Simulation summary

We ran DFT (r2SCAN) on a neutral V_Cu center (site 2 of 2) in PtCu6Zn (#123) (32-atom cell) and found that its D(E) averaged from about 0.4 eV below to about 0.4 eV above EF is 0.286 states/eV per atom.
When a Pd_Si center in Fe5Si3 (#193) (8.33% Pd) is calculated with DFT-PBEsol, the D(E) averaged from about 0.4 eV below to about 0.4 eV above EF is 0.888 states/eV per atom, the spin polarization ratio near the Fermi energy is -37.87 %, the total spin magnetic moment of the cell is 32.94 μB and the maximum local spin moment is 2.389 μB.